Calculated properties

LAK on r²SCAN geometries gives a Ga atom (neighbours O at 1.80, 1.85 and 1.96 Å; H at 1.56 Å; nearest metal Zn at 2.81 Å; 1.56 Å from the defect) at interstitial H (charge -1; as H on metal; nearest metals Ga at 1.6 Å, In at 2.5 Å, In at 2.5 Å, Zn at 2.6 Å and Ga at 2.6 Å) in amorphous InGaZnO4 of low density (5.53 g/cm³) (remark: such values missed their lab check; a learned potential made the glass; usually not the lowest form at this charge) a ⁷¹Ga QCC (C_Q) of 25.0 MHz and an EFG asymmetry parameter η of 0.49.

LAK on r²SCAN geometries gives a Ga atom (bonded to 4 O; 3.90 Å from the defect) at an O vacancy holding one H (charge -1; as H on metal; the missing O was bonded to 3 Ga; nearest metals Ga at 1.6 Å, Ga at 1.6 Å, Ga at 2.1 Å, Ga at 3.3 Å and Ga at 3.4 Å) in Ga2O3 with an amorphous structure (remark: such values missed their lab check; a learned potential made the glass; metals trap two of the electrons, and in HSE06 such forms are almost never as stable as charge +1) a ⁷¹Ga QCC (C_Q) of 33.9 MHz.

LAK on r²SCAN geometries predicts that a Ga atom (neighbours O at 1.86, 1.88, 1.90, 1.98 and 1.98 Å; nearest metal Ga at 2.88 Å; 3.92 Å from the defect) at an O vacancy (charge +2; the missing O was bonded to 2 In and 1 Ga; nearest metals In at 2.1 Å, In at 2.7 Å, Ga at 3.0 Å, Ga at 3.1 Å and Ga at 3.2 Å) in amorphous In-Ga oxide (In:Ga = 1:1) (remark: such values missed their lab check; a learned potential made the glass; includes a lasting rearrangement of the glass) has a ⁷¹Ga QCC (C_Q) of 11.4 MHz and an EFG asymmetry parameter η of 0.82.

LAK on r²SCAN geometries gives a Ga atom (bonded to 4 O; 3.09 Å from the defect) at interstitial H (charge -1; as H on metal; nearest metals Ga at 1.6 Å, Zn at 1.9 Å, Zn at 2.6 Å, Ga at 2.7 Å and Ga at 3.1 Å) in amorphous mixed oxide of indium, gallium and zinc in the atomic proportions 1:3:6 (remark: such values missed their lab check; a learned potential made the glass; usually not the lowest form at this charge; the sign means little, as η is near 1) a ⁷¹Ga QCC (C_Q) of -9.7 MHz.

LAK on r²SCAN geometries predicts that a Ga atom (bonded to 4 O at 1.82 to 1.90 Å) in amorphous In-Ga-Zn oxide (In:Ga:Zn = 1:3:2) (defect-free, quenched sample 7) (remark: such values missed their lab check; a learned potential made the glass) has a ⁷¹Ga QCC (C_Q) of 17.0 MHz.